Computed values

| Compound | Symmetry | Functional | Remark | Highest magnetic moment on any atom [Bohr magnetons] | Magnetisation μ0M [T] | Absolute value of the spin polarization at EF [%] | FM stabilisation energy against the most favourable competing order [meV per magnetic atom] |
|---|---|---|---|---|---|---|---|
| AlIr2O6 | P321 | r2SCAN | the magnetic order is undecided | 0.33 | 0.21 | 45 | 0.0 |